Computed values

* β-Si3N4(0001) with 6.0 Si-H and 6.0 NH per nm², reaction Si-H* + aniline → Si-NHPh* + H2, 1.50 nm² cell: r2SCAN+rVV10 newly formed N-Si bond length in the product 1.74 Å